Formula	Space group	Theory	Result
Y6SiP2Se3	No. 12	r2SCAN	plasma frequency 4.06 eV; rms Fermi velocity 7.27 ×10⁵ m/s; resistivity times mean free path 22.6 ×10⁻¹⁶ Ω m²; lowest plasma frequency 3.59 eV; highest plasma frequency 4.31 eV; resistivity times mean free path along best axis 20.0 ×10⁻¹⁶ Ω m²
Sc4GeSbTe2	No. 10	r2SCAN	plasma frequency 3.25 eV; rms Fermi velocity 5.59 ×10⁵ m/s; resistivity times mean free path 26.5 ×10⁻¹⁶ Ω m²; lowest plasma frequency 3.07 eV; highest plasma frequency 3.39 eV; resistivity times mean free path along best axis 25.3 ×10⁻¹⁶ Ω m²
Zn2Au2CuZr	No. 164	r2SCAN	plasma frequency 4.64 eV; rms Fermi velocity 4.65 ×10⁵ m/s; resistivity times mean free path 12.1 ×10⁻¹⁶ Ω m²; lowest plasma frequency 4.18 eV; highest plasma frequency 4.85 eV; resistivity times mean free path along best axis 11.1 ×10⁻¹⁶ Ω m²
IrSr2C	No. 71	r2SCAN+rVV10	plasma frequency 4.28 eV; rms Fermi velocity 6.31 ×10⁵ m/s; resistivity times mean free path 17.8 ×10⁻¹⁶ Ω m²; lowest plasma frequency 2.12 eV; highest plasma frequency 6.70 eV; resistivity times mean free path along best axis 7.62 ×10⁻¹⁶ Ω m²
LaCu3Si2	C2/m	r2SCAN	plasma frequency 3.75 eV; rms Fermi velocity 5.35 ×10⁵ m/s; resistivity times mean free path 20.1 ×10⁻¹⁶ Ω m²; lowest plasma frequency 2.78 eV; highest plasma frequency 4.50 eV; resistivity times mean free path along best axis 15.1 ×10⁻¹⁶ Ω m²
V3RhS6	No. 2	r2SCAN	plasma frequency 0.28 eV; rms Fermi velocity 1.26 ×10⁵ m/s; resistivity times mean free path 879 ×10⁻¹⁶ Ω m²; lowest plasma frequency 0.22 eV; highest plasma frequency 0.33 eV; resistivity times mean free path along best axis 654 ×10⁻¹⁶ Ω m²
WFe14Si	Cmmm	r2SCAN	plasma frequency 3.46 eV; rms Fermi velocity 3.02 ×10⁵ m/s; resistivity times mean free path 14.5 ×10⁻¹⁶ Ω m²; lowest plasma frequency 2.58 eV; highest plasma frequency 3.93 eV; resistivity times mean free path along best axis 12.0 ×10⁻¹⁶ Ω m²
Rb4NaCe3S8	R-3m	r2SCAN+rVV10	plasma frequency 0.11 eV; rms Fermi velocity 0.10 ×10⁵ m/s; resistivity times mean free path 446 ×10⁻¹⁶ Ω m²; lowest plasma frequency 0.02 eV; highest plasma frequency 0.14 eV; resistivity times mean free path along best axis 305 ×10⁻¹⁶ Ω m²
AlLa3Ge	No. 12	r2SCAN	plasma frequency 1.54 eV; rms Fermi velocity 2.43 ×10⁵ m/s; resistivity times mean free path 55.7 ×10⁻¹⁶ Ω m²; lowest plasma frequency 1.24 eV; highest plasma frequency 1.74 eV; resistivity times mean free path along best axis 47.7 ×10⁻¹⁶ Ω m²
Pd5CdAs	P4/mmm	r2SCAN	plasma frequency 4.81 eV; rms Fermi velocity 6.97 ×10⁵ m/s; resistivity times mean free path 15.5 ×10⁻¹⁶ Ω m²; lowest plasma frequency 4.60 eV; highest plasma frequency 5.20 eV; resistivity times mean free path along best axis 12.5 ×10⁻¹⁶ Ω m²
Sn4PtPd3Ca2	No. 115	r2SCAN	plasma frequency 5.11 eV; rms Fermi velocity 7.31 ×10⁵ m/s; resistivity times mean free path 14.1 ×10⁻¹⁶ Ω m²; lowest plasma frequency 3.32 eV; highest plasma frequency 5.80 eV; resistivity times mean free path along best axis 10.7 ×10⁻¹⁶ Ω m²
AlRuLa	No. 62	r2SCAN	plasma frequency 2.16 eV; rms Fermi velocity 2.42 ×10⁵ m/s; resistivity times mean free path 28.6 ×10⁻¹⁶ Ω m²; lowest plasma frequency 1.85 eV; highest plasma frequency 2.64 eV; resistivity times mean free path along best axis 20.4 ×10⁻¹⁶ Ω m²
K3AgU2S6	C2/m	r2SCAN+rVV10	plasma frequency 0.36 eV; rms Fermi velocity 1.15 ×10⁵ m/s; resistivity times mean free path 451 ×10⁻¹⁶ Ω m²; lowest plasma frequency 0.08 eV; highest plasma frequency 0.48 eV; resistivity times mean free path along best axis 261 ×10⁻¹⁶ Ω m²
ZnRhLa	No. 62	r2SCAN	plasma frequency 2.76 eV; rms Fermi velocity 3.52 ×10⁵ m/s; resistivity times mean free path 24.7 ×10⁻¹⁶ Ω m²; lowest plasma frequency 2.24 eV; highest plasma frequency 3.37 eV; resistivity times mean free path along best axis 16.6 ×10⁻¹⁶ Ω m²
Nb3SeS3	No. 176	r2SCAN	plasma frequency 1.60 eV; rms Fermi velocity 2.08 ×10⁵ m/s; resistivity times mean free path 45.0 ×10⁻¹⁶ Ω m²; lowest plasma frequency 0.76 eV; highest plasma frequency 2.55 eV; resistivity times mean free path along best axis 19.0 ×10⁻¹⁶ Ω m²
Pd3BaP2	No. 12	r2SCAN	plasma frequency 2.88 eV; rms Fermi velocity 3.75 ×10⁵ m/s; resistivity times mean free path 23.9 ×10⁻¹⁶ Ω m²; lowest plasma frequency 2.20 eV; highest plasma frequency 3.65 eV; resistivity times mean free path along best axis 15.7 ×10⁻¹⁶ Ω m²
Fe4PdPt5	P4/mmm	r2SCAN	plasma frequency 5.61 eV; rms Fermi velocity 5.19 ×10⁵ m/s; resistivity times mean free path 8.86 ×10⁻¹⁶ Ω m²; lowest plasma frequency 2.36 eV; highest plasma frequency 6.66 eV; resistivity times mean free path along best axis 6.27 ×10⁻¹⁶ Ω m²
SnRuZr	No. 129	r2SCAN	plasma frequency 3.00 eV; rms Fermi velocity 5.07 ×10⁵ m/s; resistivity times mean free path 29.5 ×10⁻¹⁶ Ω m²; lowest plasma frequency 2.90 eV; highest plasma frequency 3.04 eV; resistivity times mean free path along best axis 28.5 ×10⁻¹⁶ Ω m²
Zr6Al7	R-3m	r2SCAN	plasma frequency 2.27 eV; rms Fermi velocity 2.62 ×10⁵ m/s; resistivity times mean free path 27.9 ×10⁻¹⁶ Ω m²; lowest plasma frequency 2.11 eV; highest plasma frequency 2.56 eV; resistivity times mean free path along best axis 24.0 ×10⁻¹⁶ Ω m²
Sc2Hf3ZrN6	C2/m	r2SCAN	plasma frequency 6.46 eV; rms Fermi velocity 8.52 ×10⁵ m/s; resistivity times mean free path 10.6 ×10⁻¹⁶ Ω m²; lowest plasma frequency 5.91 eV; highest plasma frequency 7.06 eV; resistivity times mean free path along best axis 9.19 ×10⁻¹⁶ Ω m²
CuCr2Se4	Fd-3m	r2SCAN	plasma frequency 2.01 eV; rms Fermi velocity 2.96 ×10⁵ m/s; resistivity times mean free path 40.8 ×10⁻¹⁶ Ω m²; spin polarisation of current 7 %
Au2Na6O	No. 225	r2SCAN	plasma frequency 2.96 eV; rms Fermi velocity 5.73 ×10⁵ m/s; resistivity times mean free path 32.6 ×10⁻¹⁶ Ω m²
Ta5ScC4	No. 12	r2SCAN	plasma frequency 3.16 eV; rms Fermi velocity 4.03 ×10⁵ m/s; resistivity times mean free path 21.3 ×10⁻¹⁶ Ω m²; lowest plasma frequency 2.59 eV; highest plasma frequency 3.53 eV; resistivity times mean free path along best axis 17.1 ×10⁻¹⁶ Ω m²
AlMg2Ca8	No. 44	r2SCAN	plasma frequency 2.34 eV; rms Fermi velocity 2.90 ×10⁵ m/s; resistivity times mean free path 28.2 ×10⁻¹⁶ Ω m²; lowest plasma frequency 2.12 eV; highest plasma frequency 2.61 eV; resistivity times mean free path along best axis 23.4 ×10⁻¹⁶ Ω m²
AlLa12Ge5	No. 71	r2SCAN	plasma frequency 1.50 eV; rms Fermi velocity 1.95 ×10⁵ m/s; resistivity times mean free path 46.4 ×10⁻¹⁶ Ω m²; lowest plasma frequency 1.26 eV; highest plasma frequency 1.64 eV; resistivity times mean free path along best axis 39.7 ×10⁻¹⁶ Ω m²
Au5Ca12N2	No. 12	r2SCAN	plasma frequency 2.01 eV; rms Fermi velocity 3.50 ×10⁵ m/s; resistivity times mean free path 44.7 ×10⁻¹⁶ Ω m²; lowest plasma frequency 1.54 eV; highest plasma frequency 2.50 eV; resistivity times mean free path along best axis 30.0 ×10⁻¹⁶ Ω m²
Zn5TiSc4	No. 123	r2SCAN	plasma frequency 3.50 eV; rms Fermi velocity 3.58 ×10⁵ m/s; resistivity times mean free path 15.3 ×10⁻¹⁶ Ω m²; lowest plasma frequency 3.30 eV; highest plasma frequency 3.60 eV; resistivity times mean free path along best axis 14.7 ×10⁻¹⁶ Ω m²
NdRh3B	Pm-3m	r2SCAN	plasma frequency 3.70 eV; rms Fermi velocity 3.81 ×10⁵ m/s; resistivity times mean free path 16.6 ×10⁻¹⁶ Ω m²; spin polarisation of current -31 %
Au2IrSc5	No. 55	r2SCAN	plasma frequency 2.25 eV; rms Fermi velocity 2.23 ×10⁵ m/s; resistivity times mean free path 24.1 ×10⁻¹⁶ Ω m²; lowest plasma frequency 1.49 eV; highest plasma frequency 2.74 eV; resistivity times mean free path along best axis 18.3 ×10⁻¹⁶ Ω m²
Pa3CeK4O12	No. 229	r2SCAN	plasma frequency 2.04 eV; rms Fermi velocity 2.55 ×10⁵ m/s; resistivity times mean free path 33.7 ×10⁻¹⁶ Ω m²
SnAgPdRh	No. 216	r2SCAN	plasma frequency 6.00 eV; rms Fermi velocity 6.23 ×10⁵ m/s; resistivity times mean free path 9.76 ×10⁻¹⁶ Ω m²
Ag3Pt5	No. 38	r2SCAN	plasma frequency 4.77 eV; rms Fermi velocity 4.01 ×10⁵ m/s; resistivity times mean free path 10.3 ×10⁻¹⁶ Ω m²; lowest plasma frequency 3.96 eV; highest plasma frequency 6.01 eV; resistivity times mean free path along best axis 6.68 ×10⁻¹⁶ Ω m²